[PBEsol] TiNbMo₂ in Imm2, #44: formation energy = -0.1 eV per atom
[PET-OMat-S (machine-learned potential)] C11b WSi₂: formation energy = -0.3 eV per atom [lab value: formation enthalpy -94.1 kJ/mol (298 K)]